First-principles data

* AlN, aluminum-site arsenic (AsAl), net spin 0 μB at charge 0 and 1 μB at charge -1: HISS (remark: one charge is never the lowest (negative U); this method missed its lab check) transition level ε(0/−) measured from the VBM 5.19 eV, transition level ε(0/−) measured down from the CBM 1.42 eV
* diamond cubic Si (Fd-3m), Ge on Si's site next to Se on Si's site, net spin 1 μB at charge +1 and 0 μB at charge 0: HSE06 transition level ε(+/0) measured from the VBM 0.92 eV, transition level ε(+/0) measured down from the CBM 0.22 eV
* 4H-CSi (P6₃mc, No. 186), pair made of a silicon vacancy defect and silicon-site magnesium (VSi–MgSi), on the quasi-cubic site of Si and the quasi-cubic site of Si, net spin 1 μB at charge -1 and 2 μB at charge -2, in a metastable form at charge -2: HSE06 (remark: the same atoms are lower as another defect; may be a broken-symmetry spin state; the spin is unsure; the pair isn't bound at some charges) transition level ε(−/2−) measured from the VBM 1.71 eV, transition level ε(−/2−) measured down from the CBM 1.43 eV
* As₂Se₃ (C2/m, No. 12), interstitial silicon atom (Siᵢ): HSE06 (remark: a lower state may be missing; this method missed its lab check) transition level ε(2+/0) measured from the VBM 0.69 eV, transition level ε(2+/0) measured down from the CBM 0.33 eV
* wurtzite GaN (P63mc), Fe on Ga's site next to S on N's site, in its lowest form at each charge: DD-r2SCAN (remark: not checked against measurements) transition level ε(+/0) measured from the VBM 2.22 eV, shift per unit pressure of the (+1/0) defect level measured from the valence band edge, ET − EV 4 meV/GPa, rate of change with pressure of EC − ET for the (+1/0) level 34 meV/GPa
* Al₇N₈Sc (Cm, No. 8), aluminum-site calcium (CaAl), an ordered alloy, on the 2a site with 4 N neighbours at a mean 1.91 Å: DD-RSH-CAM (remark: a charge may not be stable; this method missed its lab check) transition level ε(+/0) measured from the VBM 1.04 eV, transition level ε(+/0) measured down from the CBM 4.96 eV
* B-Nb₂O₅, interstitial gold atom (Auᵢ): DD-RSH-CAM (remark: a lower state may be missing; spin-orbit coupling matters here, and is left out; less sure for a partly filled d or f shell; this method missed its lab check) transition level ε(3+/+) measured from the VBM 2.28 eV, transition level ε(3+/+) measured down from the CBM 2.54 eV
* α-quartz O₂Si (P3₂21, No. 154), pair made of oxygen-site nitrogen and silicon-site germanium (NO–GeSi), in its lowest form at each charge: DD-r2SCAN (remark: its two charges lie on unlike sites or axes; not checked against measurements) transition level ε(+/0) measured from the VBM 2.91 eV, shift per unit pressure of the (+1/0) defect level measured from the valence band edge, ET − EV 7 meV/GPa, rate of change with pressure of EC − ET for the (+1/0) level 122 meV/GPa